DFT results

- AlCl₂I on Al-terminated D0₂₃-ZrAl₃(110): detailed balance with unit sticking on rev-vdW-DF2 (remark: this method missed its lab check on binding energies) log10 of the desorption rate constant in s⁻¹ (200 °C) -7.2, log10 of the desorption rate constant in s⁻¹ (300 °C) -3.0, log10 of the desorption rate constant in s⁻¹ (400 °C) -0.1
- atomic fluorine adsorbed on iridium (100): detailed balance with unit sticking on RPBE//rev-vdW-DF2 (remark: the same calculation in rev-vdW-DF2 missed its lab check on binding energies) log10 of the desorption rate constant in s⁻¹ (200 °C) -20.7, log10 of the desorption rate constant in s⁻¹ (300 °C) -14.6, log10 of the desorption rate constant in s⁻¹ (400 °C) -10.3
- CH₃C(CH₂)CH₃* on Al/Ru-terminated RuAl(110): detailed balance with unit sticking on optB88-vdW//rev-vdW-DF2 (remark: the same calculation in rev-vdW-DF2 missed its lab check on binding energies) log10 of the desorption rate constant in s⁻¹ (200 °C) 5.0, log10 of the desorption rate constant in s⁻¹ (300 °C) 7.2, log10 of the desorption rate constant in s⁻¹ (400 °C) 8.7
- SiCl₄ adsorbate on Rh(100): detailed balance with unit sticking on rev-vdW-DF2 (remark: this method missed its lab check on binding energies) log10 of the desorption rate constant in s⁻¹ (200 °C) 9.7, log10 of the desorption rate constant in s⁻¹ (300 °C) 10.6, log10 of the desorption rate constant in s⁻¹ (400 °C) 11.3
- HF adsorbate on the Si-terminated (021) surface of ZrSi₂ (axis setting c < a < b): detailed balance with unit sticking on optB88-vdW//rev-vdW-DF2 (remark: the same calculation in rev-vdW-DF2 missed its lab check on binding energies) log10 of the desorption rate constant in s⁻¹ (200 °C) 10.2, log10 of the desorption rate constant in s⁻¹ (300 °C) 11.0, log10 of the desorption rate constant in s⁻¹ (400 °C) 11.6
- Al(hfac)I2 adsorbed on Al/Cu-terminated θ-CuAl2(101), hfac: hexafluoroacetylacetonate: detailed balance with unit sticking on rev-vdW-DF2 (remark: this method missed its lab check on binding energies; some starts fell apart, so it may be short-lived) log10 of the desorption rate constant in s⁻¹ (200 °C) -0.9, log10 of the desorption rate constant in s⁻¹ (300 °C) 2.5, log10 of the desorption rate constant in s⁻¹ (400 °C) 4.9
- Zn(C₂H₅)₂ adsorbate on Pt(111): detailed balance with unit sticking on rev-vdW-DF2 (remark: this method missed its lab check on binding energies; some starts fell apart, so it may be short-lived) log10 of the desorption rate constant in s⁻¹ (200 °C) 0.2, log10 of the desorption rate constant in s⁻¹ (300 °C) 2.9, log10 of the desorption rate constant in s⁻¹ (400 °C) 4.8
- Al(Me-amd)I2 on the Al/Sc-terminated Al₃Sc(111) surface, Me-amd: N,N'-dimethylacetamidinate: detailed balance with unit sticking on optB88-vdW//rev-vdW-DF2 (remark: the same calculation in rev-vdW-DF2 missed its lab check on binding energies; an adsorbate has partly split; some starts fell apart, so it may be short-lived) log10 of the desorption rate constant in s⁻¹ (200 °C) -2.8, log10 of the desorption rate constant in s⁻¹ (300 °C) 0.9
- Al(CH3)2I adsorbed on Al/Cu-terminated η2-CuAl(001) (axes b < c < a): detailed balance with unit sticking on rev-vdW-DF2 (remark: this method missed its lab check on binding energies) log10 of the desorption rate constant in s⁻¹ (200 °C) 0.4, log10 of the desorption rate constant in s⁻¹ (300 °C) 3.5, log10 of the desorption rate constant in s⁻¹ (400 °C) 5.6